one In adatom on free-standing monolayer 1H-MoS2 with two S vacancies, one per face at the closest possible separation, under 2% biaxial tensile strain, transition state for permeation through the layer
functional: r2SCAN+rVV10
distance from the sheet's mid-plane: 1.34 Å
Bader charge of In: 0.36 e
Hirshfeld moment of In: 0.00 μB
net spin moment: 1 μB
shortest In-Mo distance: 2.66 Å
deformation energy of the sheet: 3.35 eV

isolated Cr atom on suspended defect-free single-layer 2H-WSe2, strained 4% biaxially in tension, in its most strongly bound position
functional: r2SCAN+rVV10
distance from the sheet's mid-plane: 0.01 Å
Bader charge of Cr: 0.79 e
Hirshfeld moment of Cr: 1.41 μB
net spin moment: 2 μB
shortest Cr-W distance: 2.39 Å
shortest Cr-Se distance: 2.51 Å

one cadmium atom on an unsupported 1H-MoTe2 monolayer with a pair of tellurium vacancies stacked directly above one another in the two faces, at the relaxed adatom position
functional: r2SCAN+rVV10
remark: this method missed its lab check
distance from the sheet's mid-plane: 2.54 Å

isolated Cr atom on suspended defect-free graphene, strained 2% biaxially in tension, at the relaxed adatom position
functional: r2SCAN+rVV10
remark: this method missed its lab check
distance from the sheet's mid-plane: 2.30 Å

Pb on free-standing graphene with an O_4 divacancy (O substituting rim carbons), at the relaxed adatom position
functional: r2SCAN+rVV10
remark: this method missed its lab check
distance from the sheet's mid-plane: 1.39 Å

one Si atom on freestanding O-doped porous graphene (one C₆ ring removed, O substituting for the 6 rim atoms), atom at the site where it lands
functional: r2SCAN+rVV10
remark: bonds of the sheet break open
distance from the sheet's mid-plane: 0.83 Å
Bader charge of Si: 1.49 e
magnetic moment in the PAW sphere of Si: 0.00 μB
shortest distance from the guest Si to the sheet's O: 1.75 Å
shortest distance from the guest Si to the sheet's C: 1.89 Å
largest displacement of an atom of the sheet: 1.22 Å

one V atom on a free-standing trigonal-prismatic (1H) MoSe2 monolayer with two adjacent Se top-bottom pairs missing, at the relaxed adatom position
functional: r2SCAN+rVV10
remark: this method missed its lab check
distance from the sheet's mid-plane: 1.56 Å

one zinc atom on an unsupported 1H-MoTe2 monolayer with a pair of tellurium vacancies stacked directly above one another in the two faces, transition state for permeation through the layer
functional: r2SCAN+rVV10
remark: the path didn't fully converge
distance from the sheet's mid-plane: 0.91 Å
Bader charge of Zn: 0.07 e
Hirshfeld moment of Zn: 0.07 μB
net spin moment: 2 μB
shortest Zn-Mo distance: 2.56 Å
deformation energy of the sheet: 2.32 eV

one Ar atom on free-standing graphene with a four-atom hole (one C and its three neighbours), physisorbed
functional: r2SCAN+rVV10
distance from the sheet's mid-plane: 2.92 Å
lateral distance from the defect's centre: 0.01 Å
Bader charge of Ar: -0.01 e
shortest distance from the guest Ar to the sheet's C: 3.69 Å
largest displacement of an atom of the sheet: 0.00 Å
net spin moment: 1 μB